Computed values

According to DFT-PBE, Ta₂W₃CN₄ (P3m1) has a mass per unit volume of 15.29 g cm⁻³, a mean nearest-neighbour distance of 2.202 Å, a cell length a of 2.922 Å, a cell length c of 14.41 Å and a ⟨d_NN⟩ (W site, 6-fold coordination) of 2.201 Å. According to DFT-PBEsol, tantalum titanium carbide (Ta₅TiC₆) (Cmmm) ([100] axis strained uniaxially by +0.75%) has a cell length a of 4.455 Å, a cell length c of 4.418 Å, a mass per unit volume of 13.08 g cm⁻³, a mean nearest-neighbour distance of 2.188 Å and a strain averaged over the two transverse directions of -0.119 %.